First-principles data

We ran r2SCAN+U on V2O3F (Amm2) and found that its lead of parallel spins over the best other order is 20 meV per magnetic atom.
We ran hybrid DFT (HSE06) on Sr2ZrGeO6 (Fm-3m) and found that its theoretical least direct gap is 5.93 eV.
We ran r2SCAN+D4 on NH3BH3 (Cmc21) and found that its energy of formation is -0.30 eV per atom.
When NiSO4 (Cmcm) is calculated with DFT (r2SCAN), the theoretical band gap is 2.69 eV.